clean (0001) face of Al2O3 in the alpha phase, surface Al atom (bonded to 3 O, and to F of the adsorbate; 0.4 Å above the adsorbate-free surface's top heavy atom) beside intact adsorbed BF3, coverage = 0.73/nm2 | r2SCAN ΔSCF on r2SCAN+rVV10 geometries (remark: its lab check passed, but had no case like this; partly dissociated, with a bond stretched by over 18%; its calibration, in a metal, may not carry over) | Al 2p3/2 XPS binding energy referred to the vacuum level of the surface before adsorption and calibrated to a single measured peak: 79.26 eV